Simulation summary

When SrFeNiAs2 (I-4m2) is calculated with hybrid DFT (HSE06), the computed band gap is 0.00 eV.
When triclinic C14H12BrNO (No. 2) is calculated with r2SCAN+rVV10 shifted to the HSE06 gap, the index of refraction at 589 nm along a principal axis tilted 22° from b is 1.58, the principal refractive index at 589 nm (34° from a) is 1.99 and the n(589 nm) at 19° from c is 2.15.
We ran DFT (r2SCAN) on orthorhombic V2ZrP (No. 63) and found that its ω_p is 3.31 eV, its root-mean-square Fermi velocity is 3.76 ×10⁵ m/s, its resistivity–mean free path product (ρλ) is 17.5 ×10⁻¹⁶ Ω m², its lowest plasma frequency ω_p is 2.82 eV, its ω_p,max is 3.75 eV and its resistivity–mean free path product along the best axis is 14.7 ×10⁻¹⁶ Ω m².
We ran DFT (r2SCAN) on rhombohedral Tl6TeO6 (No. 148) and found that its minimum Te–O interatomic distance is 1.95 Å and its minimum Tl–O interatomic distance is 2.47 Å.